amorphous HfO2 bearing 6.7 OH groups per square nanometer, C atom (in C8H24N4Ta; bonded to 3 H and N; one of 8 alike) of the adsorbed product of the step O-H* + Ta(NMe2)5 → O-Ta(NMe2)4* + HNMe2, adsorbed at an areal density of 0.84/nm²
functional: HSE06 ΔSCF on r²SCAN+rVV10 geometries
remark: not checked against measurements; one small patch, and a learned potential made the glass; the product may have lower forms
core-level C 1s binding-energy shift relative to C bonded to 3 H and N in gaseous Ta(NMe2)5: -0.21 eV